First-principles data

r²SCAN+rVV10 gives the Nb-V-Cr-Co compound NbV3Cr2Co2 [I4mm, #107] (remark: doubtful: the reference from which the result counts may be unsound) a mixing energy relative to V2CrCo and Nb2CrCo in the P4/mmm structure of 3.210 meV per atom.